compound	symmetry	system	functional	result
monoclinic ZnTiSb2O6	No. 7	-	r²SCAN+rVV10	V/N 13 Å³/atom
monoclinic MnHBO4	No. 9	-	a learned potential, on a structure that the potential relaxed and DFT didn't	V_MLIP (MLIP-relaxed geometry, not DFT-relaxed) 7.64 Å³/atom; ΔEf with both energy and relaxation from an ML potential instead of DFT -1.867 eV/atom; ΔE_MLIP vs. competing phases (MLIP-relaxed, not DFT-relaxed) 131 meV/atom
trigonal Ga2RuO6	No. 162	-	DFT-r2SCAN	V/N 10 Å³/atom
FeGaAlRhO6	P3m1	-	r²SCAN+U	K0 226 GPa
orthorhombic Si3P4	No. 62	-	r²SCAN+rVV10	formation energy per atom -0.2 eV/atom
monoclinic KAg3Te2	No. 12	-	r²SCAN+rVV10	formation energy per atom -0.4 eV/atom
ilmenite-type TiSnO3	No. 148	-	DFT-r2SCAN	modulus of elasticity in shear 24 GPa; Young modulus 57 GPa
triclinic ErYO2(SeO4)	No. 2	-	r²SCAN+rVV10	formation energy per atom -2.6 eV/atom
Bi2Mg10Te7	Imm2	(100) surface	r²SCAN+rVV10	specific surface energy 0.5 J/m^2
ZnRh2SiS6	C2/m	-	r²SCAN+rVV10	theoretical density 4.63 g/cm3; energy above the convex hull of competing phases 4 meV/atom; atomization energy per atom 4.40 eV/atom
monoclinic LiCoBr2F	No. 12	-	r²SCAN+U	theoretical density 4.17 g/cm3; energy above the convex hull of competing phases 25 meV/atom
rhombohedral NaAgF2	No. 166	(10-14) face	DFT-r2SCAN	specific surface energy 0.3 J/m^2